Computed values

Calculations on CaRh6Ge3Sb (P-6m2) with the RPA on formation and cohesion (on r2SCAN's orbitals) yield a cohesive energy in the random-phase approximation of 5.15 eV/atom and a RPA formation energy of -0.62 eV/atom.

Calculations on GaGeO3 (P-31m) with DFT-r2SCAN yield a volume of 12.4 Å³ per atom.